Within PBEsol+DMFT, TiZrVTe6 [#8] ((001) plane strained biaxially by +0.8%) is found to have a largest local d moment surviving at long times in the paramagnet of 1.830 μ_B, a maximum instantaneous local moment of a d shell of 2.437 μ_B and a quasiparticle mass renormalization of 2.515.

CrAg3S4 [#215] was studied in PBEsol+DMFT, where its largest local d moment surviving at long times in the paramagnet equals 1.319 μ_B, its maximum instantaneous local moment of a d shell equals 2.220 μ_B and its quasiparticle mass renormalization equals 2.227.

PdTeI2 [P21/m] was studied in PBEsol+DMFT, where its largest local d moment surviving at long times in the paramagnet equals 0.000 μ_B, its maximum instantaneous local moment of a d shell equals 0.713 μ_B and its quasiparticle mass renormalization equals 1.012.

Within PBEsol+DMFT, indium vanadate-III is found to have a largest local d moment surviving at long times in the paramagnet of 0.047 μ_B and a maximum instantaneous local moment of a d shell of 1.476 μ_B.

FeCoPt [#194] was studied in PBEsol+DMFT, where its largest local d moment surviving at long times in the paramagnet equals 2.526 μ_B and its maximum instantaneous local moment of a d shell equals 2.764 μ_B.

Ti2VPtN [P4/mmm] (-1.5% biaxial strain in the (110) plane, other dimensions held) was studied in PBEsol+DMFT, where its largest local d moment surviving at long times in the paramagnet equals 0.589 μ_B, its maximum instantaneous local moment of a d shell equals 1.932 μ_B and its quasiparticle mass renormalization equals 1.489.

Within PBEsol+DMFT, Zr4Ir2Co [#166] ((0001) plane strained biaxially by +1%) is found to have a largest local d moment surviving at long times in the paramagnet of 0.708 μ_B, a maximum instantaneous local moment of a d shell of 1.564 μ_B and a quasiparticle mass renormalization of 1.538.

CaNiSn [#129] was studied in PBEsol+DMFT, where its largest local d moment surviving at long times in the paramagnet equals 0.089 μ_B, its maximum instantaneous local moment of a d shell equals 0.947 μ_B and its quasiparticle mass renormalization equals 1.215.